crystal, case, functional, remark, result
the aqueous oxidation of the Si-H bond of SiH(SiH3)2-H (a cluster model of silicon) by H2O2 with NH3, "3 further explicit waters, etchant at 1 mol/L, its parts already together, multistep oxidation", PBE0-D3(BJ)/SMD//B3LYP-D4, this method missed its lab check, "free energy of the pre-reaction complex with respect to the isolated reactants at 25 °C 25.8 kJ mol⁻¹; first transition-state free energy referenced to the reactants at infinite separation (silicon–oxygen bond formation, 25 °C) 60.9 kJ mol⁻¹; ΔG of the adduct intermediate with respect to the separate reactants at 25 °C 57.4 kJ mol⁻¹; relative free energy ΔG of transition state 2 (H–O formation with rupture of Si–H and O–O) at 25 °C with the separated reactants taken as zero 96.0 kJ mol⁻¹; ΔG of the product complex vs. separated reactants (25 °C) -381.6 kJ mol⁻¹"
aqueous cleavage of the Si-Cl bond of Si(OSiH3)2(OH)-Cl (a cluster model of SiO2 with leftover Cl) by acid hydrolysis with H3O⁺, "extra explicit waters: 3, etchant: 1 M, mechanism: associative", ωB97M-V/C-PCM//B3LYP-D4, "this method missed its lab check; probably too high, as the hydronium must stay beside the bond", "free energy of the pre-reaction complex with respect to the isolated reactants at 25 °C 45.4 kJ mol⁻¹; first transition-state free energy referenced to the reactants at infinite separation (silicon–oxygen bond formation, 25 °C) 72.4 kJ mol⁻¹; ΔG of the adduct intermediate with respect to the separate reactants at 25 °C 68.0 kJ mol⁻¹; free energy of the second transition state (Si–Cl bond breaking and hydrogen transfer) with respect to the isolated reactants at 25 °C 78.8 kJ mol⁻¹; ΔG of the product complex vs. separated reactants (25 °C) 41.3 kJ mol⁻¹"